Simulation summary

[r2SCAN meta-GGA] Ca4ZrO6 (space group R-3c): bulk modulus K = 96 GPa
[r2SCAN meta-GGA] Mg5CdO6 (space group C2/m): elastic shear modulus = 108 GPa, Young's modulus = 265 GPa